Simulation summary

With HSE06, we obtain for Ti$_2$NbAu (space group Fm-3m) (remark: without LO-TO splitting) a top zone-centre optical mode of 238 cm^-1.

With HSE12s, we obtain for Ta3In (space group P4/mmm) (remark: without LO-TO splitting) a top zone-centre optical mode of 189 cm^-1.